## monoclinic Cu2GeS3 (Cc)
the study of doping limits (r²SCAN, against HSE06's band edges) results
n-type doping limit (E_CBM − E_F): 0.33 eV
p-type Fermi level limit above E_v: -0.33 eV
minimum of the electron and hole doping limits: -0.33 eV

## Cu2PS4 (I-42m, No. 121), (301) face
r2SCAN meta-GGA results
surface energy: 0.3 J/m2